Simulation summary

Within PBEsol, L21 SnTiRu$_{2}$ is found to have a density of states within about 0.2 eV of the Fermi energy of 0.135 states/eV per atom, a VRH shear modulus G of 116.6 GPa, a modulus of elasticity (Hill average) of 299.1 GPa, an elastic tensor component C$_{11}$ of 384.5 GPa, an elastic tensor component C$_{12}$ of 151.0 GPa and an elastic tensor component C$_{44}$ of 116.5 GPa. cubic ErMg (Pm$\bar{3}$m) was studied in PBEsol (remark: without LO-TO splitting), where its highest Γ-point phonon frequency equals 207 cm⁻¹.